Calculations on orthorhombic Mn₂Rh₃Ge (Cmmm, #65) with r2SCAN meta-GGA yield a volume of 14 Å³/atom.
Calculations on a Zn_Te[0] center in orthorhombic Cu₂ZnGeS₂Te₂ (Fmm2, #42) (32-atom supercell, elemental reference states) with r2SCAN meta-GGA yield a formation energy of 1.5 eV.